Computed values

Formula  System  Functional  C_Q(³⁵Cl) [MHz]  Asymmetry parameter η  Atomic spin population (Voronoi partitioning) [electrons]  s contribution to the site's PAW-sphere spin magnetisation [electrons]  p-orbital spin population in the atom's PAW sphere [electrons]  d-projected spin magnetization within the atom's PAW sphere [electrons]
4H-silicon carbide  nearest-neighbor C_Si–Cl_C pair, 4H polytype, charge 0, spin 1/2, on the hexagonal site of C and the quasi-cubic site of Si, about Cs symmetry, nucleus: Cl with 3 Si at 2.18 to 2.51 Å, part of the defect, 2.51 Å from the atom with the most spin  HSE06  26.2  0.68  0.019  0.004  0.010  0.002